optB88-vdW//rev-vdW-DF2 predicts that CH3N(CH2)CH3 adsorbed on Al-terminated D023-ZrAl3(110) (remark: the same calculation in rev-vdW-DF2 missed its lab check) has a ΔE_form with CH4, NH3 and H2 gases as the energy reference of 1.48 eV. PBEsol ΔSCF on r²SCAN+rVV10 geometries predicts that a surface Si atom (bonded to 4 Ni and Si, and to Si of the adsorbate; 0.2 Å above the adsorbate-free surface's top heavy atom; one of 2 alike) beside intact adsorbed SiF2 on bare NiSi(010), in the setting Pnma, whose b is the shortest axis (coverage 0.89 per nm²) (remark: its lab check passed, but had no case like this; the thin slab distorts; the surface is metastable, as it has a lower form; at best metastable, as a reacted form is lower) has a Si 2p3/2 core-level binding energy (CLBE, Fermi-level reference, aligned to one measured peak) of 99.26 eV and a Si 2p3/2 chemical shift referenced to the substrate's own Si 2p3/2 line of -0.50 eV. r²SCAN+rVV10 predicts that the band of the Si-N stretch of NH2 bonded to Si (mixed with the motion of the slab's own bonds; the higher in wavenumber of 2 such; 2 modes per cell) at the reacting site before the step N-H* + N-Hf(NH2)3* → (N)2Hf(NH2)2* + NH3 (earlier: HfCl4 binds at N-H and loses Cl as HCl, then NH3 replaces the grafted group's Cl with NH2, releasing HCl (three times)) on β-phase Si3N4 (0001) surface with areal densities of 6.0 NH2/nm² and 6.0 NH/nm² (1.5 nm² cell) (remark: such values missed their lab check in r2SCAN+rVV10; less sure, as it couples to atoms that were held) has a harmonic freq. (intensity-weighted avg.) of 859 cm^-1. CCSD(T)//ωB97X-D3(BJ) gives the metathesis reaction Pt(CH2CHCH2)2 + Si2H6 → PtH(CH2CHCH2) + CH2CHCH2SiH2SiH3 in the gas phase (remark: not checked against measurements) a ΔH_rxn at 298 K of 115.0 kJ mol⁻¹. HSE06 hybrid DFT gives an interstitial H atom next to Ba substituting for Hf in monoclinic hafnium oxide (charge 0, spin 1/2, about C1 symmetry, nucleus: O with 3 Hf at 2.00 to 2.88 Å, 1 O at 2.04 Å and 1 Ba at 2.44 Å, 2.04 Å from the atom with the most spin) (remark: this charge is never the stable one) an atomic p spin population ρ_p (PAW sphere) of 0.374 electrons. a mean-field microkinetic model on RPBE//rev-vdW-DF2 (worse than guessing on published processes) predicts that Ir on Ir(100) by thermal ALD, Ir(C5H5)(C4H6) pulse, then O2 pulse, then H2 pulse (doses: 10 Pa for 2 s then 100 Pa for 10 s then 100 Pa for 10 s, with 5 s purges) (remark: this model missed its lab check; the model has no sink for the precursor's carbon, so any that stays limits growth; etching; that may be false, as this functional puts deposition too far uphill; etching may be this functional's error) has a net Ir growth per cycle at 100 °C of -20000 atoms/nm², a net Ir growth per cycle at 200 °C of -1.2e+07 atoms/nm², a net Ir growth per cycle at 300 °C of -8.8e+06 atoms/nm² and a net Ir growth per cycle at 400 °C of -6.5e+06 atoms/nm². HISS predicts that HfO2/GaN(0001) interface with a nearby nitrogen vacancy (4.1 Å into the GaN from interface 1, the Ga face, (0001), of GaN against HfO2, at a site bonded to 4 Ga) (remark: one site in one model; the same calculation in HSE06 missed its lab check) has a +3/+1 CTL relative to the GaN VBM of 0.98 eV and a +1/-1 CTL relative to the GaN VBM of 3.56 eV. HSE06 hybrid DFT gives Li substituting for As in monoclinic arsenic telluride (on the 4i site with 3 Te neighbours at a mean 2.67 Å) a shortest Li–Te bond length, q = 0 of 2.85 angstrom, a Δr(Li) from the lattice site, q = 0 of 0.44 angstrom, a shortest Li–Te bond length, q = -2 of 2.69 angstrom and a Δr(Li) from the lattice site, q = -2 of 0.30 angstrom. DFT-LDA predicts that rutile-phase TiO2 containing 2 Zn and 4 Sb in place of Ti atoms per 12 formula units (lowest arrangement found, stress-free, space group Cmmm, the ideal rutile cell's axes a ≤ b) (remark: the same calculation in PBEsol on the r2SCAN+rVV10 structure missed its lab check) has an electronic dielectric constant along a of 5.54, an ε_∞ (E ∥ b) of 5.54 and an electronic (ion-clamped) permittivity along c of 6.29. r²SCAN+rVV10//rev-vdW-DF2 predicts that the loss of chlorine from Al(N(CH3)2)2Cl* to form Al(N(CH3)2)2* and Cl* on aluminum-terminated NiAl(100) (remark: this method puts whole depositions too far uphill) has a reaction energy for separately adsorbed reactants and products of 0.15 eV. ωB97M-V/SMD//B3LYP-D4 predicts that TS2 for cleavage of the Si–N bond of Si(NH2)2(OH)–NHSiH3 (silicon nitride cluster model) by aqueous H3PO4 (4 further explicit waters, etchant at 1 mol/L, associative path; at this point: 3 H transfers) has a Si–N(leaving group) Wiberg bond index of 0.77, an IAO charge on the central Si atom of 1.76 e and a net atomic charge of the leaving N from IAO population analysis of -1.18 e. LDA on r²SCAN+rVV10 geometries gives a free-standing (111) film of 6 cation layers cut from polar orthorhombic (Pca21) Hf0.5Zr0.5O2 (polar axis c, Hf and Zr in alternate planes, 1×2 cell, with 2 × (OH⁻ added on the positive face and H⁺ added on the negative face), doped with 2 La for Hf and 1 O vacancy per 91 Å² cell, dopants in the outermost cation layer at the polarization's positive face) (remark: the same calculation in r2SCAN+rVV10 missed its lab check; includes a lasting rearrangement of the host) a ΔE_seg referenced to the film's central layers (negative if exothermic) of -2.335 eV per La. r2SCAN meta-GGA gives S at the coincidence interface of Mo(110) with Ti(0001) (one solute atom per 1.05 nm², matched at 15:14 surface cells, rotated by 0.4°, Ti strained by 1.4% and -0.6%) (remark: not checked against measurements; an idealized interface, with no sites tried inside the Ti; the partner has distorted; a lower, rearranged form isn't counted; the host has moments that may be an artifact) a solute energy on the Ti cleavage surface minus that on a substitutional site in bulk Mo (negative means segregation) of -5.05 eV. r²SCAN-D4//ωB97X-D3(BJ) gives the gas-phase ion-pair formation e⁻ + Me2S2 → SMe⁺ (rearranged) + SMe⁻ + e⁻ (parent molecule: dimethyl disulfide) (remark: not checked against measurements) an E_th (thermochemical, 0 K) of 8.92 eV. TASK on r²SCAN+rVV10 geometries gives a polar Pca2_1 HfO2(001) slab between the Ti faces of two TiN(111) electrodes shorted together (8 cation planes thick, rock-salt TiN strained to fit the film, abrupt single-domain model, polarization counted from cubic fluorite, with 1/2 O added and 1/2 H added for each outermost cation at its top interface, at the top electrode) (remark: the same calculation in r2SCAN+rVV10 missed its lab check; includes any change in the interface's bonding) an n-type SBH difference between polarization states (away from minus toward the electrode) of 0.04 eV. rev-vdW-DF2 gives the band of the Mo-F stretch of F bonded to Mo (mixed with the Al-F stretch of F bonded to Al and Mo; one mode per cell) at the reacting site after the step MoF6 → MoF5* + F* on pristine Al(111) slab (1.1 nm² cell) (remark: the product may have lower forms) an average length of the bonds undergoing the stretching vibration of 1.904 angstrom. r²SCAN + Landauer transport predicts that P at the Σ5 symmetric tilt GB in bcc W with boundary plane (210) and tilt axis [001] (substituting for W, 1.11 solute atoms per nm²) (remark: this method missed its lab check on pure metals' clean boundaries; the functionals differ widely on the added resistance; may not be converged) has a solute-induced increase in specific grain boundary resistance of 0.030 fΩ m², an areal resistance of 1.45 fΩ m², a mean probability of electron backscattering at the interface of 55.3 % and a specific Landauer conductance (per unit area) of 0.3814 ×10¹⁵ S/m². optB86b-vdW on r²SCAN geometries predicts that Sc diffusing by the vacancy mechanism in titanium disilicide (TiSi2) (Cmcm) (on Ti's site, paired with a vacancy of Ti, axes a < c < b) (remark: not checked against measurements; an upper bound; activation energies built on it missed their lab check) has a diffusion barrier along [001] of 4.96 eV, an upper limit of the migration energy within the (010) plane of 5.43 eV, an E_m (3D), upper bound of 6.45 eV and an E_saddle,max (solute hops) − E_min (solute–vacancy pair) of 4.43 eV. HSE06//r²SCAN+rVV10 gives initially bare tetragonal SrTiO3(001), TiO2-ended, after adsorbing 2.5 HCl per nm² (1.21 nm² cell) a VBM of the upper half of the slab vs. vacuum of -8.33 eV and a vacuum-referenced CBM projected on the upper half of the slab of -4.74 eV. r2SCAN meta-GGA predicts that Zr substituting for Mg in magnesium oxide (MgO) (Fm-3m) (net spin 0 μB at charge +2 and 1 μB at charge +1) (remark: the carrier changes its orbital on the way; such barriers missed their lab check, and real ones can be far lower) has a Marcus barrier for electron capture in charge state +2 of 0.02 eV, a classical h⁺ capture barrier (CCD curve crossing, q_initial = +1) of 1.91 eV and a Marcus barrier for valence-band hole capture by the +1 charge state of 1.73 eV. HSE06 hybrid DFT predicts that Zr substituting for Si next to S substituting for O in alpha-quartz silica (in its lowest form at each charge) (remark: not checked against measurements) has a double donor level (2+/1+) above E_v of 1.48 eV. binary-encounter-Bethe (BEB) theory on G0W0 levels//ωB97X-D3(BJ) predicts that gaseous GaCl2(PH3) (name: dichloro(phosphine)gallium) (remark: not checked against measurements) has a position of the maximum in the electron ionisation cross-section of 65 eV. r²SCAN on r²SCAN+rVV10 geometries predicts that one N2 molecule in amorphous HfAl2O5 (at one cell's bottleneck, centred 1.89 Å from the nearest atom of the undisturbed glass, closest contact N to O 2.03 Å) (remark: not checked against measurements; a learned potential made the glass; for the intact gas, which may also react with the glass; the gas reacts beyond the saddle; the gas is partly an ion, which semilocal DFT favours; a lower path may be missing) has a percolation barrier for permeation through the glass, measured from the free gas of 5.79 eV and a diffusion barrier (highest point on the lowest-barrier path through the glass, relative to the lowest-energy site) of 4.78 eV. PBEsol on r²SCAN+rVV10 geometries gives a (110) superlattice of rock-salt MgO and ZnO (2 and 1 cation planes in turn, stress-free, space group Immm, pseudocubic axes a ≤ b) (remark: not checked against measurements) a mean Z*_aa(O) of -2.10 e, a ⟨Z*_bb⟩ of O of -2.10 e and an average c-axis Born charge of oxygen of -2.11 e. r²SCAN-D4//ωB97X-D3(BJ) predicts that gaseous Ni(Me-amd)(HCOO) (Me-amd: N,N'-dimethylacetamidinate) (remark: spin-contaminated) has a spin-splitting energy E(S = 1) − E(S = 0) of 17.3 kJ mol⁻¹. HSE06 on r²SCAN geometries (VASP) predicts that germanium replacing nitrogen at the intrinsic stacking fault on the (111) plane in aluminum nitride (AlN) (F-43m) (charge -1, relative to its site in the bulk on the polar fault's lower-energy side) (remark: not checked against measurements; uncertain by about 0.02 eV from the potential step across the fault) has a site energy at 0.3 Å from the fault center toward the anion face (hexagonal stacking) of 0.526 eV, a segregation energy in a hexagonally stacked layer 2.2 Å from the fault centre towards the cation face of 0.636 eV and an E_site (cubic stacking, 2.8 Å from the fault midplane toward the anion face) of 0.094 eV. rev-vdW-DF2 gives H atom on Si-terminated IrSi(011) with axes b < a < c and an existing H coverage of 10.2 nm⁻² (1.57 nm² cell) (remark: this method missed its lab check on clean surfaces) a formation energy with H2(g) as the reference state of -0.21 eV and a coverage-induced change in adsorption energy from the clean surface (positive if weaker) of 0.15 eV. r²SCAN+rVV10 predicts that a parallel bilayer of GaSe-type AlS on PtS2 with its upper layer shifted 7/12 of the cell's long diagonal from AbC CaaC stacking (sites lettered from the bottom, anions in capitals, strained to a common lattice, AbC AbbA is at 1/3) (remark: not checked against measurements) has an energy relative to AbC AbbA stacking of 7.47 meV per unit cell, an interlayer distance between facing atomic planes of 3.206 angstrom and an electrostatic potential step Δφ across the slab (vacuum above minus below) of 126.1 mV. r²SCAN+rVV10 predicts that the band of the Ga-O stretch of OH bonded to Ga (2 modes per cell) at the reacting site after the step O-GaMe2* + H2O → O-GaMe(OH)* + CH4 (earlier: GaMe3 binds at O-H and loses Me as CH4) on amorphous InGaZnO4 with 6.9 OH/nm² (1.2 nm² cell) (remark: one small patch, and a learned potential made the glass; the product may have lower forms) has an average length of the bonds undergoing the stretching vibration of 1.821 angstrom and a longitudinal interatomic force constant (Cartesian IFC) of the bond of 16.5 eV/Å². RPBE on r²SCAN geometries predicts that Ga substituting for Si in nickel disilicide (NiSi2) (Fm-3m) (rich limits set by the pure elements or spontaneous vacancies, ignoring other compounds) (remark: not checked against measurements) has a solution energy of Ga under Ni-rich conditions, relative to bulk Ga of -0.65 eV and a solution energy of Ga under Si-rich conditions, relative to bulk Ga of -0.18 eV. r²SCAN+rVV10 gives the band of the Co-C stretch of CH bonded to two C and Co (mixed with the skeletal bend at CH bonded to two C and Co; one mode per cell) at the reacting site after the step CoCp(CO)2 → Co(C5H5)(CO)* + CO* on bare Ru(0001) (1.0 nm² cell) (remark: such values missed their lab check in r2SCAN+rVV10; the product may have lower forms) a harmonic frequency ω of 358 cm^-1 and a harmonic frequency ω of the deuterated analog (D for H) of 337 cm^-1. spin-polarized r²SCAN+rVV10 on geometries relaxed without spin predicts that a short-circuited Pd(111)/ZrO2(001)/Pd(111) capacitor with a polar Pca2_1 film (8 cation planes thick, fcc Pd strained to fit the film, abrupt single-domain model, polarization counted from cubic fluorite) (remark: the same calculation in r2SCAN+rVV10 missed its lab check; the electrode is strained by up to 5.9%; includes any change in the interface's bonding) has an n-type SBH difference between polarization states (away from minus toward the electrode) of -0.67 eV.